Simulation summary

formula & case & method & remark & thermochemical threshold energy at 0 K [eV] \\
\hline
the gas-phase ion-pair formation e⁻ + ZrOBr2 → ZrBr2⁺ + O⁻ + e⁻ & - & r2SCAN-D4//ωB97X-D3(BJ) & not checked against measurements & 13.19 \\
SiH$_{3}$⁻ formation from gaseous GeH(SiH$_{3}$) by electron-induced ion-pair dissociation, leaving GeH⁺ & - & B2GP-PLYP-D3(BJ)//ωB97X-D3(BJ) & not checked against measurements & 8.91 \\
the gas-phase dissociative electron attachment e⁻ + RuEt(CO) → Ru(CO) + C2H5⁻ & - & CCSD(T)//ωB97X-D3(BJ) & not checked against measurements & 2.79 \\
gas-phase electron-impact dissociative ionization e + ZnHBr → ZnH⁺ + Br + 2e & - & CCSD(T)//ωB97X-D3(BJ) & not checked against measurements & 11.95 \\
the gas-phase ion-pair formation e⁻ + HfI(NMe2) → HfI⁺ + NMe2⁻ + e⁻ & - & CCSD(T)//ωB97X-D3(BJ) & not checked against measurements & 10.62 \\
gas-phase ion-pair formation e⁻ + Cu(acac)(NH3) → Cu(acac)⁻ + NH3⁺ + e⁻ & acac: acetylacetonato & ωB97M-V//ωB97X-D3(BJ) & not checked against measurements & 10.98 \\
the gas-phase dissociative ionization e⁻ + Ge(OH)(OtBu) → Ge(OH)⁺ + OtBu + 2 e⁻ & - & B2GP-PLYP-D3(BJ)//ωB97X-D3(BJ) & not checked against measurements & 10.95 \\
electron-attachment-induced CO loss from gas-phase Ru(CO)$_{4}$ giving Ru(CO)$_{3}$⁻ & - & B2GP-PLYP-D3(BJ)//ωB97X-D3(BJ) & not checked against measurements & -0.17 \\
gas-phase dissociative ionization e⁻ + NHSiMe3 → (CH3)2SiNH + CH3⁺ + 2 e⁻ & parent molecule: trimethylsilylaminyl radical & ωB97M-V//ωB97X-D3(BJ) & not checked against measurements & 11.55 \\
gas-phase negative ion formation via e⁻ + VOF$_{2}$ → VOF⁻ + F & - & B2GP-PLYP-D3(BJ)//ωB97X-D3(BJ) & not checked against measurements & 4.24 \\
gas-phase dissociative ionization e⁻ + GaBr3(NHMe2) → GaBr3 + HNMe2⁺ + 2 e⁻ & - & B2GP-PLYP-D3(BJ)//ωB97X-D3(BJ) & not checked against measurements & 9.79 \\
the gas-phase ion-pair formation e⁻ + Si2Cl6 → Si(SiCl3)Cl2⁺ + Cl⁻ + e⁻ & - & CCSD(T)//ωB97X-D3(BJ) & not checked against measurements & 8.62 \\
gas-phase negative ion formation via e⁻ + TiHF$_{2}$ → TiHF⁻ + F & - & PBE0-D3(BJ)//ωB97X-D3(BJ) & not checked against measurements; a ground state's spin is unsure & 5.59 \\
formation of the C$_{2}$H$_{4}$⁺/Ru(CO)$_{2}$⁻ ion pair in electron collisions with free Ru(C$_{2}$H$_{4}$)(CO)$_{2}$ molecules & - & ωB97M-V//ωB97X-D3(BJ) & not checked against measurements & 10.55 \\
the gas-phase dissociative ionization e⁻ + C2F3Cl → CFCl + CF2⁺ + 2 e⁻ & parent molecule: chlorotrifluoroethylene & CCSD(T)//ωB97X-D3(BJ) & - & 14.85 \\
gas-phase dissociative ionization e⁻ + Si(O)MeF → SiOF + CH3⁺ + 2 e⁻ & - & PBE0-D3(BJ)//ωB97X-D3(BJ) & not checked against measurements & 13.68 \\
the gas-phase dissociative electron attachment e⁻ + InF(NH2) → In(NH2) + F⁻ & - & r2SCAN-D4//ωB97X-D3(BJ) & not checked against measurements & 0.05 \\
gas-phase dissociative ionization e⁻ + Zn(dmae) → Zn + dmae⁺ (rearranged) + 2 e⁻ & dmae: 2-dimethylaminoethoxo & B2GP-PLYP-D3(BJ)//ωB97X-D3(BJ) & not checked against measurements & 6.54 \\
gas-phase dissociative ionization e⁻ + Ir(Me-amd)(CO) → Ir(CO)⁺ + Me-amd + 2 e⁻ & Me-amd: N,N'-dimethylacetamidinato & B2GP-PLYP-D3(BJ)//ωB97X-D3(BJ) & not checked against measurements & 12.53 \\
the gas-phase dissociative electron attachment e⁻ + Ru(allyl)Br(CO) → Ru(allyl)(CO) + Br⁻ & - & r2SCAN-D4//ωB97X-D3(BJ) & not checked against measurements & 0.34 \\
gas-phase dissociative electron attachment e⁻ + ZnH(NEt2) → ZnH + NEt2⁻ & - & r2SCAN-D4//ωB97X-D3(BJ) & not checked against measurements & 2.27 \\
gas-phase dissociative ionization e⁻ + GeMe2(iPr) → GeMe2⁺ + iPr + 2 e⁻ & - & B2GP-PLYP-D3(BJ)//ωB97X-D3(BJ) & not checked against measurements & 9.60 \\
OH⁻ formation from gaseous GaH(OH)$_{2}$ by electron-induced ion-pair dissociation, leaving GaH(OH)⁺ & - & r2SCAN-D4//ωB97X-D3(BJ) & not checked against measurements & 10.11 \\
gas-phase dissociative ionization e⁻ + AsCl2(NHMe) → AsCl(NHMe) + Cl⁺ + 2 e⁻ & - & B2GP-PLYP-D3(BJ)//ωB97X-D3(BJ) & not checked against measurements & 16.17 \\